Task: estimate the LDA result for MgLaCuZn (F-43m).
Answer: DOS within ~0.2 eV of E_F 0.510 states/eV per atom and ⟨v_F⟩ 4.344 10⁵ m/s

Task: estimate the PBEsol result for WPt5Cu4 (P4/mmm).
Answer: DOS within ~0.2 eV of E_F 0.762 states/eV per atom